DFT results

At the MACE-MPA-0 (machine-learned potential) level, CaCoNiAs₂ [I4̄m2] (+2% equibiaxial strain in (110)) shows a volume per atom of 17 Å3/atom.
At the PET-MAD-S 1.6 (machine-learned potential) level, LiVS₃ [R3c] shows a wavenumber of the lowest-lying optical phonon at the Brillouin zone centre (negative if imaginary) of 112.3 cm-1.
According to MACE-MPA-0 (machine-learned potential), Ru₅Ir [R32] has an elastic modulus C44 of 195.5 GPa, a ν (Hill average) of 0.252, a vL (polycrystal) of 6.993 km s⁻¹, a transverse elastic wave velocity in the polycrystal of 4.028 km s⁻¹ and an elastic Debye temperature θD of 552.9 K.
At the MACE-MPA-0 (machine-learned potential) level, KLaZr₂O₆ [P4/mmm] shows a formation enthalpy of -3.3 eV/atom.
According to GGA-PBEsol, BaCo2CN [Fmmm] (+3% biaxial strain in the (001) plane) has a distance from Ba to its farthest first-shell neighbor of 3.300 Å and a (001) out-of-plane strain of -2.153 %.
At the DFT-LDA level, SnSSe [P6₃mc] (-0.8% equibiaxial strain in (0001)) shows an energy relative to the unstrained structure of 1.335 meV atom⁻¹ and a ⟨σ∥⟩ (tension positive) of -1.176 GPa.
At the PET-MAD-S 1.6 (machine-learned potential) level, PtPdSi₂ [Pmn2₁] (+1% uniaxial deformation along [010]) shows a volume per atom of 15 Å3/atom.
According to GGA-PBE, ordered Ge₀.₂₅Si₀.₇₅ [P4̄m2] has an incompressibility of 81 GPa.